DFT results

Crystal	Case	Functional	Remark	¹⁷O quadrupolar coupling constant C_Q [MHz]	Asymmetry η_Q of the quadrupole coupling tensor
amorphous InGaZnO4 (cooled at 270 K/ps)	O atom (bonded to 1 In, 1 Ga and 2 Zn; 3.00 Å from the defect) at an O vacancy (charge 0; the missing O was bonded to 2 In and 1 Zn; nearest metals Zn at 1.7 Å, In at 1.9 Å, In at 2.4 Å, Zn at 2.9 Å and Zn at 3.1 Å)	r²SCAN	such values missed their lab check; a learned potential made the glass; the sign means little, as η is near 1	-2.12	1